formula; symmetry; system; method; result
AgBi3Na2S6; P-1, no. 2; Zn_Bi (site 2 of 2), site fraction 1/6; PBE; "a-axis lattice constant 3.950 Å; unit-cell edge length b 7.165 Å; cell length c 10.51 Å; average distance from the dopant site to its 6 nearest neighbors 2.654 Å; volumetric strain based on volume per atom -3.364 %"
MoWTe4; P-1; -; rVV10; "a-axis lattice constant 3.598 Å; unit-cell edge length b 6.235 Å; cell length c 14.68 Å"
ZrGeTe; P4/nmm; P substituting for Te, 1 in 8; PBE; "a-axis lattice constant 3.851 Å; average distance from the dopant site to its 9 nearest neighbors 3.165 Å"
Ge2Si; P3m1, no. 156; Ga_Si (site 1 of 2), +4.5% (0001) biaxial strain ({111} of the parent cubic lattice), 1 out of 8 replaced; PBEsol; "a-axis lattice constant 4.138 Å; cell length c 9.529 Å; average distance from the dopant site to its 4 nearest neighbors 2.488 Å; volumetric strain based on volume per atom 0.323 %"